Calculated properties

Ba2CaSeO6 (111) (space group Fm-3m) (top layer a half layer of Ca, then Ba) was studied in r²SCAN, where its surface formation energy equals 1.24 J m-2. An Ag-on-Tl antisite in TlAgTe (space group Pnma) was studied in r2SCAN+rVV10 with HSE06 band edges, where its E(0/2-) - E_VBM equals 0.87 eV and its E_CBM - E(0/2-) equals 0.22 eV. InNbO4 (001) (space group C2/m) (top layer O, then O and InO, from the bulk band edges) was studied in HSE, where its EA equals 2.57 eV. The (100) surface of AlCr4Se8 (space group F-43m) (ending in 2 Se over Cr2Se2) was studied in r²SCAN, where its surface formation energy equals 0.31 J m-2.